Simulation summary

Crystal & Symmetry & System & Theory & Remark & Result \\
\hline
gas-phase dissociative ionization e⁻ + GaMe3(thf) → GaMe3 + THF⁺ + 2 e⁻ & - & thf: tetrahydrofuran & r2SCAN-D4//ωB97X-D3(BJ) & not checked against measurements & 0 K thermochemical threshold energy 9.55 eV \\
α-aluminum(III) oxide & - & (Hf_Al + Y_Al) complex, charge -1 & r2SCAN meta-GGA & - & net Bader charge of one oxygen atom located 1.4 Å from the centre of the defect -1.51 e; net Bader charge of one oxygen atom located 2.2 Å from the centre of the defect -1.61 e; net Bader charge of one aluminum atom located 2.3 Å from the centre of the defect 2.32 e; net Bader charge of one aluminum atom located 2.4 Å from the centre of the defect 2.50 e; net Bader charge of one oxygen atom located 2.4 Å from the centre of the defect -1.54 e; net Bader charge of one oxygen atom located 2.6 Å from the centre of the defect -1.64 e \\
reaction COH* → OH* + C* on Al-terminated D023-ZrAl3(110) & - & - & r2SCAN+rVV10//rev-vdW-DF2 & not checked against measurements & reaction energy at infinite separation of the adsorbed species -2.21 eV \\
Ga vacancy (V_Ga) near the heterojunction of pseudomorphic Al0.25Ga0.75N with GaN(0001) & - & 4.2 Å into the Al0.25Ga0.75N from interface 1, the Ga face, (0001), of GaN against Al0.25Ga0.75N & r2SCAN meta-GGA & one site in one model; a metastable level in HSE06; a broken-symmetry spin state; the same calculation in HSE06 missed its lab check & Fermi level position above the GaN VBM where the stable charge state changes between +1 and 0 0.02 eV \\
decomposition CCCCC* → CCC* + C2* on CuAl(001) in its η2 phase (Al/Cu-terminated, axes b < c < a) & - & - & RPBE//rev-vdW-DF2 & the barrier may be far too high, as the path may not begin at the reactant's lowest pose & activation barrier relative to the adsorbed reactant 1.96 eV \\
C2H4 adsorbed on Ge(100)-(2×1), with one OH and one H on each dimer, and every OH on the same side of the row & - & coverage 0.78 per nm², intact & r2SCAN+rVV10 & not checked against measurements; at best metastable, as a reacted form is lower in r2SCAN+rVV10 & adsorption energy, defined as E(adsorbate/surface) − E(surface) − E(free adsorbate) -0.33 eV \\
the gas-phase ion-pair formation e⁻ + CoCp(CO)(SMe2) → Co(CO)(SMe2)⁺ + Cp⁻ + e⁻ & - & - & PBE0-D3(BJ)//ωB97X-D3(BJ) & not checked against measurements; a ground state's spin is unsure & 0 K thermochemical threshold energy 7.01 eV \\
single Tl impurity in porous organosilicate glass (SiCOH) with methyl groups numbering two-thirds of the Si atoms & - & charge 0, mean over cells' lowest sites & HSE06 on r2SCAN geometries & not checked against measurements; the glass is a bond-switching model & incorporation energy relative to an isolated Tl atom -0.20 eV \\
the product complex of the gas-phase ligand exchange Zr(N(CH3)2)4 + Si2H6 → ZrH(N(CH3)2)3 + CH3N(CH3)SiH2SiH3 & - & singlet & ωB97X-D3(BJ) & - & S − S(separated reactants) at 298 K and 1 bar -197.6 J/(mol K); additional inter-reactant Zr–Si bond distance 2.89 Å; Zr-Si MBO (additional reactant–reactant bond) 0.24; additional inter-reactant Zr–H bond distance 2.62 Å; Zr-H MBO (additional reactant–reactant bond) 0.12; sum of Hirshfeld charges on the atoms of the first reactant 0.12 e \\
a-SiO2 surface model carrying 1.4 free OH per square nanometre & - & one impact of a neutral 5 eV F atom, incident along the normal, on a line that passes 0.34 Å from O 0.6 Å below the top and 1.46 Å from Si 1.2 Å below the top, slab at 0 K, depths below the host's highest atom, negative above it & r2SCAN molecular dynamics & the total energy wasn't well conserved; one trajectory, not a mean; a learned potential made the glass & increase in potential energy at t = 87.7 fs 1.46 eV; increase in potential energy at t = 120.3 fs 1.49 eV; increase in potential energy at t = 160.6 fs 1.04 eV; increase in potential energy at t = 199.6 fs 0.43 eV \\
W-for-Ru substitution at the CSL interface of RuAl(110) and WC-type TaN(0001) (Ta-terminated) & - & substituting for Ru 3.4 Å from the interface plane, one solute atom per 1.51 nm², matched at 6:10 surface cells, rotated by 24.7°, TaN strained by 1.6% and -0.5% & r2SCAN meta-GGA & not checked against measurements; an idealized interface, with no sites tried inside the TaN & ΔE_seg from a substitutional site in bulk RuAl (negative = attractive) 0.12 eV \\
amorphous Hf2Si2O5N2 & - & reaction Si-O + HCl → Si-Cl + H-O of one molecule with one Si-O bond, at one 1.58 Å bond picked for a low transition state, with the attacked Si bonded to 4 O, and the leaving O to 1 Si and 1 Hf at an angle of 139° to the bond & r2SCAN+rVV10 & this method missed its lab check on reaction energies; a learned potential made the glass; other bonds change too; the search is unsure in glasses with a metal; the molecule splits at another bond first; the attacked bond doesn't fully break & energy change on reaction, starting from the free gas and the gas-free glass (negative when favoured) 0.48 eV \\
β-Si3N4(0001) (NH2: 6.0 nm⁻², NH: 6.0 nm⁻²) & - & etch step (*N)2(*NH)SiBr + H2O(g) → (*N)2(*NH)Si(OH) + HBr(g) (H2O replacing Br), 1.50 nm² cell & HSE06-D3(BJ)//r2SCAN+rVV10 & r2SCAN+rVV10 missed its lab check on barriers; the saddle may be that of another motion & intrinsic activation barrier (referenced to the adsorbed reactants) 1.58 eV; E(TS) − E(separated reactants) 1.10 eV; backward barrier from the surface-bound products 1.41 eV \\
Cl-doped γ-InSe (space group R3m), 3.12% Cl on the Se sublattice, 5.3×10²⁰ cm⁻³ & - & bulk layered crystal, periodic array of neutral dopants, site beside 3 In (in its layer's upper half, along z), at the undoped r2SCAN+rVV10 lattice, no spin-orbit coupling & HSE06 on r2SCAN+rVV10 geometries & not checked against measurements; the sampled k-points may miss some valleys & ε_F − ε_c for the undoped host with a jellium background at matched electron concentration 0.820 eV \\
single interstitial K atom in a-Ni60Nb40 & - & relaxed from the largest voids, mean over sites & r2SCAN meta-GGA & not checked against measurements; a learned potential made the glass & solution energy relative to bulk K 5.05 eV; E_sol(TS) of the lowest-barrier hop, ref. bulk K 6.66 eV \\
amorphous ternary oxide containing indium and zinc in a mole ratio of 1 to 2 & - & H atom (of a hydroxyl; nearest O at 0.968 and 2.38 Å; its O has In at 2.22 Å (which has 6 O), In at 2.23 Å (6 O)) at interstitial H (charge -1; as a hydroxyl; nearest metals In at 2.5 Å, In at 2.6 Å, In at 2.8 Å, In at 2.9 Å and In at 3.3 Å) & HSE06 on r2SCAN geometries & such values missed their lab check, which had only other elements; a learned potential made the glass; metals trap two of the electrons, and in HSE06 such forms are almost never as stable as charge +1; includes a lasting rearrangement of the glass & ²H QCC (C_Q) 0.306 MHz; quadrupolar asymmetry parameter η_Q 0.01 \\
IrSi & Pnma & free-standing 0.81 nm diameter [100] nanowire, 20 atoms per repeat, as Ir10Si10, 300 K, current along the wire & r2SCAN meta-GGA & not checked against measurements; partly reconstructed from the ideal cut & ballistic Landauer conductance at μ − E_F = -0.2 eV 1.26 G₀; ballistic Landauer conductance at μ − E_F = -0.1 eV 1.53 G₀; ballistic Landauer conductance at μ − E_F = +0.1 eV 1.31 G₀; ballistic Landauer conductance at μ − E_F = +0.2 eV 1.04 G₀ \\
the reaction SiH2I2* → SiH2I* + I* on Si-terminated tetragonal WSi2(112) precovered with 14.5 Si per nm² & - & 1.24 nm² cell & rev-vdW-DF2 & not checked against measurements; the surface itself rearranges; the layer rearranges into a lower form than its reference; an adsorbed state may be short-lived; the search may have missed a lower arrangement of the layer & reaction energy at infinite separation of the adsorbed species -1.28 eV \\
wurtzite AlN & P63mc & Y on Al's site next to interstitial N, charge +2, spin 1/2, about C1 symmetry, nucleus: N with 1 N at 1.19 Å, 1 Al at 1.88 Å and 1 Y at 2.35 Å, part of the defect and with the most spin & HSE06 hybrid DFT & - & isotropic hyperfine parameter A_iso of ¹⁴N 16.4 MHz; ¹⁴N anisotropic hyperfine constant b (A∥ = a + 2b) 30.2 MHz; ¹⁴N nuclear quadrupole coupling constant 4.76 MHz; electric field gradient asymmetry parameter 0.05; Voronoi atomic spin population ρ 0.530 electrons; site-projected net spin of s character (PAW sphere) 0.012 electrons \\
titanium monosilicide & Pnma, No. 62 & vacancy-mediated migration of rhenium, on Ti's site, paired with a vacancy of Ti, axes b < c < a & r2SCAN meta-GGA & - & rhenium Bader net charge in the minimum-energy state -0.48 e; magnetic moment of Re in the lowest-energy state 0 Bohr magnetons; relaxation volume Ω_rel of the lowest-energy state -7.1 Å³; closest Re-Si contact in the lowest-energy structure 2.49 Å; closest Re-Ti contact in the lowest-energy structure 3.20 Å \\
amorphous Ga2O3 & - & Ga atom (bonded to 5 O; 3.52 Å from the defect) at an O vacancy with one H 3.0 Å away (charge -1; as H on metal; the missing O was bonded to 3 Ga; the metals nearest to the vacant site are Ga at 1.0 Å, Ga at 1.8 Å, Ga at 2.5 Å, Ga at 3.0 Å and Ga at 3.2 Å) & r2SCAN meta-GGA & such values missed their lab check; a learned potential made the glass; metals trap two of the electrons; includes a lasting rearrangement of the glass & ⁷¹Ga QCC (C_Q) -22.3 MHz; quadrupolar asymmetry parameter η_Q 0.20 \\
sphalerite-structure AlN:(Sr,Ge) with 8.33 at.% Sr and 8.33 at.% Ge relative to all cations & - & stress-free, one quasi-random Al40Sr4Ge4N48 cell & DFT-LDA & not checked against measurements & E − E_wz 26.5 meV per formula unit \\
the aqueous reaction NH2OH + H15FOSi10 (SMILES O[Si]1(F)[SiH]2[SiH2][SiH]3[SiH2][SiH]([SiH2]2)[SiH2][SiH]1[SiH2]3) → H18FNO2Si10 (SMILES NO[Si](O)(F)[SiH]1[SiH2][SiH]2[SiH2][SiH2][SiH2][SiH]([SiH2]2)[SiH2]1) & - & undissociated molecules at 1 mol/L in pure water, no explicit solvent & LC-ωPBE-D3(BJ)/SMD//B3LYP-D4 & checked against only a few measurements & Δ_rG(25 °C) -51.7 kJ/mol \\
amorphous ternary oxide containing gallium and zinc in a mole ratio of 5 to 1 & - & Ga atom (bonded to 3 O and 1 H; to 4 O without the defect; 1.73 Å from the defect) at an O vacancy holding one H (charge +1; as H on metal; the missing O was bonded to 3 Ga; nearest metals Ga at 1.6 Å, Ga at 1.9 Å, Ga at 3.0 Å, Ga at 3.2 Å and Ga at 3.6 Å) & r2SCAN meta-GGA & such values missed their lab check; a learned potential made the glass; includes a lasting rearrangement of the glass & ⁷¹Ga QCC (C_Q) -32.0 MHz; quadrupolar asymmetry parameter η_Q 0.36 \\